formula, space group, case, theory, remark, result
iron phosphorus trisulfide (FePS3), C2/m, -, r2SCAN+rVV10, -, magnetic moment 0.00 μB/atom
AlO6Sb3, P21, -, r2SCAN+rVV10, -, formation energy -1.85 eV/atom
Ga2InSSe3, Cc, spin polarisation off, r2SCAN+rVV10, -, volume 25.8 Å³/atom
HMg6NSn2, Fm-3m, -, r²SCAN, -, shear modulus 42 GPa; Young's modulus 104 GPa
IrPd2Th, P4/mmm, spin-orbit: if heavy, "the bands' velocities (r2SCAN, with PBEsol's spin-orbit correction)", -, "plasma energy in r2SCAN, with any correction for spin-orbit coupling 4.09 eV"
BiO3Tm, R-3, -, r²SCAN, 4f levels left out, theoretical band gap 3.06 eV
LiScAl2, F-43m, -, r2SCAN+rVV10, -, magnetic moment 0.00 μB/atom
ClGaS, Pbca, (001) face, r²SCAN, -, ionization potential 8.16 eV